First-principles data

With HSE06 ΔSCF on r2SCAN+rVV10 geometries, we obtain for a surface Hf atom (bonded to 6 O, and to Cl of the adsorbate; 1.3 Å below the adsorbate-free surface's top heavy atom) beside intact adsorbed AlMe2Cl on clean monoclinic HfO2(-111) surface (surface coverage 0.76 nm⁻²) (remark: its lab check passed, but had no case like this; less sure for a transition metal in a compound) a Hf 4f7/2 binding energy shift relative to the substrate peak of 0.15 eV.